DFT-r2SCAN gives Y₃ScSn₂C (Immm, #71) a mean Bader charge on yttrium atoms of 1.67 e, a mean Bader charge on scandium atoms of 1.57 e, a mean Bader charge on tin atoms of -2.15 e and a mean Bader charge on carbon atoms of -2.29 e.
r²SCAN+U predicts that Sr₂InWO₆ (P2₁/c, #14) has a W–O nearest-neighbor distance of 1.92 Å, an In–O nearest-neighbor distance of 2.13 Å and a Sr–O nearest-neighbor distance of 2.49 Å.
DFT-r2SCAN predicts that SrNiPt (P6₃/mmc, #194) has a stiffness matrix element C11 of 179 GPa, a stiffness matrix element C12 of 90.4 GPa, a stiffness matrix element C13 of 41.9 GPa, a stiffness matrix element C33 of 102 GPa and a stiffness matrix element C44 of 30.6 GPa.
r²SCAN+U gives Li₂Cr₃(P₂O₇)₂ (P-1, #2) an electron effective mass along [10−1] of 5.3 m_e and an effective mass of electrons at an angle of 6° to the crystallographic b axis of 16 m_e.
DFT-r2SCAN predicts that ScRh₅In₄ (P4/mmm, #123) has an average Bader volume of Sc of 9.8 Å^3, an average Bader volume of Rh of 18.9 Å^3 and an average Bader volume of In of 15.1 Å^3.
r²SCAN+rVV10 predicts that GaHf₂Te₄ (C2/m, #12) has a perceptual lightness L* of 66, an a* of 6, a color parameter b* of 10 and a CIELAB chroma of 11.
DFT-r2SCAN gives Hf₃NiCu₂ (Cmmm, #65) a perceptual lightness L* of 75, an a* of 1, a color parameter b* of 5 and a CIELAB chroma of 5.
DFT-r2SCAN predicts that WFe₃ (Immm, #71) has a ρλ along the worst axis of 12.6 ×10⁻¹⁶ Ω m² and a spin polarisation of the current of -8 %.